{"compound": "Al3InP4", "space_group": "No. 38", "system": "at 6 GPa", "method": "PBEsol", "min. optical phonon freq. at Γ (imag. as negative) [cm⁻¹]": 54.26, "directionally averaged lattice thermal conductivity κL at room temperature [W m-1 K-1]": 24.10, "orientation-averaged phonon thermal conductivity at room temperature for isotopically pure material [W m-1 K-1]": 24.14}
{"compound": "Ti2GeN", "space_group": "No. 166", "method": "HSE06", "min. optical phonon freq. at Γ (imag. as negative) [cm⁻¹]": 116.5}
{"compound": "BaIrAsO6", "space_group": "P312", "method": "LDA", "min. optical phonon freq. at Γ (imag. as negative) [cm⁻¹]": 93.81}
{"compound": "Zn2SnO4 (dizinc stannate)", "space_group": "No. 55", "method": "r2SCAN", "min. optical phonon freq. at Γ (imag. as negative) [cm⁻¹]": 51.91, "directionally averaged lattice thermal conductivity κL at room temperature [W m-1 K-1]": 10.81, "orientation-averaged phonon thermal conductivity at room temperature for isotopically pure material [W m-1 K-1]": 11.02}
{"compound": "ScY2Ga2N5", "space_group": "R3m", "system": "on the lattice of ScIn2Ga2N5", "method": "MACE-MPA-0 (machine-learned potential)", "min. optical phonon freq. at Γ (imag. as negative) [cm⁻¹]": -51.03}
{"compound": "ZnN6", "space_group": "No. 14", "system": "-1.5% uniaxial strain along [010]", "method": "rVV10", "min. optical phonon freq. at Γ (imag. as negative) [cm⁻¹]": 32.64}
{"compound": "zinc-blende ZnS", "system": "-0.8% biaxial strain in the (110) plane", "method": "r2SCAN", "min. optical phonon freq. at Γ (imag. as negative) [cm⁻¹]": 276.9, "directionally averaged lattice thermal conductivity κL at room temperature [W m-1 K-1]": 39.59, "orientation-averaged phonon thermal conductivity at room temperature for isotopically pure material [W m-1 K-1]": 45.26, "expt.": "unstrained ZnS (F-43m): thermal conductivity = 27 W/(m K) (m-ZnS grade)"}
{"compound": "V5Ge", "space_group": "No. 65", "system": "at 10 GPa", "method": "r2SCAN", "min. optical phonon freq. at Γ (imag. as negative) [cm⁻¹]": 139.2}